Computed values

* BaCaZn(110) surface (space group #123), 10.9 Å film: hybrid DFT (HSE06) (remark: doubtful: it includes the strain energy of another functional's geometry) surface energy per unit area 0.4 J m-2